{"formula": "monoclinic Mo3ZrC2N2", "sg": "C2/m, no. 12", "case": "neutral antisite molybdenum on the nitrogen sublattice (MoN), 32-atom supercell, elemental reference states", "xc": "r2SCAN+rVV10", "remark": "doubtful: it includes the strain energy of another functional's geometry", "defect formation enthalpy ΔHf [eV]": 8.00}
{"formula": "tetragonal ScY4Se4", "sg": "I4/m, no. 87", "case": "(110) facet, t_film = 6.2 Å", "xc": "vdW-DF-cx", "DOS near EF (about ±0.2 eV) [states/eV per atom]": 0.899}
{"formula": "monoclinic Sc2YN3", "sg": "P21/m, no. 11", "xc": "mTASK", "remark": "doubtful", "electron effective mass m* [m0]": 0.26}
{"formula": "orthorhombic Ni5Ta", "sg": "Cmmm, no. 65", "case": "hafnium dopant on a tantalum site (HfTa), site fraction 1/6", "xc": "BEEF-vdW", "DOS near EF (about ±0.4 eV) [states/eV per atom]": 0.902}
{"formula": "trigonal Al4MgSr", "sg": "P-3m1, no. 164", "case": "cadmium dopant on a magnesium site (CdMg), site fraction 1/9", "xc": "DFT-PBEsol", "remark": "doubtful", "substitution energy [eV]": 0.37}
{"formula": "orthorhombic ZnCa2O3", "sg": "Cmc21, no. 36", "case": "phosphorus dopant on an oxygen site (PO) (4-fold site), site fraction 1/24", "xc": "DFT (LDA)", "net magnetic moment of the simulation cell (spin only) [μB]": 1, "largest local magnetic moment (spin contribution) [μB]": 0.387}
{"formula": "InZr2N MAX phase", "case": "phosphorus dopant on a nitrogen site (PN), dopant: P, 12.5%", "xc": "DFT-HSE06", "DOS near EF (about ±0.4 eV) [states/eV per atom]": 0.335}
{"formula": "Na2Ti6O13", "sg": "P-1", "xc": "DFT-r2SCAN", "length of lattice vector a [Å]": 3.727, "b-axis lattice constant [Å]": 7.778, "c lattice constant [Å]": 9.204}
{"formula": "tetragonal Co3WTi4", "sg": "P4/mmm, no. 123", "case": "(110) facet, t_film = 6.4 Å", "xc": "BEEF-vdW", "remark": "doubtful: it includes the strain energy of another functional's geometry", "specific surface energy [J/m^2]": 2.23}
{"formula": "tetragonal TaCaGe", "sg": "P4/nmm, no. 129", "case": "(101) facet, t_film = 3.6 Å", "xc": "optPBE-vdW", "WF [eV]": 2.82}
{"formula": "Hf4Co7Ge6", "sg": "Im-3m", "case": "W substituting for Co (6-fold site), 1 in 14", "xc": "DFT-PBEsol", "substitution energy [eV]": 0.91}
{"formula": "orthorhombic Na4Rb2AsP", "sg": "Pmm2, no. 25", "xc": "DFT-HSE06", "formation energy from the elements [eV/atom]": -0.37}